Computed values

SrCa3Li2 in P4mm / PET-MAD-S 1.6 (machine-learned potential) / elastic stiffness coefficient c<sub>44</sub> 14.44 GPa / polycrystalline Poisson's ratio ν (Hill average) 0.225 / speed of sound (longitudinal, polycrystalline) 4.188 km/s / S-wave velocity of the polycrystalline material 2.494 km/s / elastic Debye temperature θ<sub>D</sub> 245.8 K